Computed values

Compound	Symmetry	Theory	Result
CoNiGa₃	Imma	DFT (r2SCAN)	shortest Co–Ga distance 2.36 angstrom; shortest Ni–Ga distance 2.41 angstrom
Rb₂ZnO₂	P2₁/c	DFT (r2SCAN)	shortest Zn–O distance 1.83 angstrom; shortest Rb–O distance 2.73 angstrom
Rb₂NdErTe₄	P2/m	r2SCAN+rVV10	shortest Er–Te distance 3.08 angstrom; shortest Nd–Te distance 3.17 angstrom; shortest Rb–Te distance 3.58 angstrom
Fe₅Ni₆Cu	Cmmm	DFT (r2SCAN)	shortest Fe–Ni distance 2.46 angstrom; shortest Ni–Cu distance 2.48 angstrom
YMgInSn	Pmmm	DFT (r2SCAN)	shortest Mg–In distance 3.20 angstrom; shortest Y–Sn distance 3.20 angstrom
Sc3CoSb2	Pnma	DFT (r2SCAN)	shortest Co–Sb distance 2.55 angstrom; shortest Sc–Co distance 2.61 angstrom; shortest Sc–Sb distance 2.90 angstrom
Eu₂Mg₁₇	P6₃/mmc	DFT (r2SCAN)	shortest Mg–Mg distance 3.00 angstrom; shortest Eu–Mg distance 3.59 angstrom
calcium hexaboride	Pm3̄m	DFT (r2SCAN)	shortest B–B distance 1.67 angstrom; shortest Ca–B distance 3.04 angstrom